First-principles data

Y<sub>2</sub>Sc<sub>2</sub>InN<sub>5</sub>(100) [C2/m, no. 12], 4.8 Å film by r2SCAN+SOC (remark: doubtful: it includes the strain energy of another functional's geometry) => surface energy 3.0 J/m²
Cu<sub>2</sub>O [Pn-3m, no. 224], neutral native oxygen interstitial, 24-atom cell by DFT (PBEsol) (remark: doubtful: the moment doesn't fit the electron count, so bands are partly filled on this k-mesh) => calculated gap between filled and empty levels 0.000 eV
Ru<sub>2</sub>GaBi(001) [P2<sub>1</sub>, no. 4], 5.1 Å film by DFT (PBE) => density of states within about 0.2 eV of the Fermi level 0.647 states/eV per atom
MoPAs [Cm, no. 8], neutral native molybdenum interstitial, 36-atom cell by DFT (PBEsol) => largest shift of a host atom 0.331 Å